Simulation summary

compound & symmetry & case & theory & result \\
\hline
P$_4$TlY$_3$Zn & No. 215 & - & DFT (LDA) & directional harmonic mean hole mass ⟨1/m$_h$*⟩⁻¹ 0.752 mₑ; Hill-averaged shear modulus G$_H$ 7.33 GPa; E$_{VRH}$ 20.90 GPa; C11 66.34 GPa; C12 36.61 GPa \\
Al$_4$AsP$_3$ & No. 38 & - & DFT-PBE & computed band gap 1.35 eV \\
Pb$_2$SSe$_5$Sn$_6$Te$_2$ & No. 6 & - & PET-OMat-S (machine-learned potential) & lowest zone-center optical phonon frequency (negative if imaginary) 14.90 cm⁻¹ \\
InN$_4$Sc$_2$Y & No. 166 & +2% isotropic strain within the (10$\bar{1}$0) plane & PET-OMAD-S+D3(BJ) (machine-learned potential) & strain energy E$_s$ 11.29 meV/atom; average in-plane stress (tensile positive) 7.356 GPa \\